{"compound": "triclinic TaWMo4P6", "space_group": "P1, triclinic", "system": "neutral molybdenum vacancy (V(Mo)) (site 4 of 4), 36-site supercell", "method": "r2SCAN", "mean radial shift ⟨Δr⟩ of the defect's first neighbours (negative if inward) [Å]": -0.043, "largest displacement magnitude among host-lattice atoms [Å]": 0.061}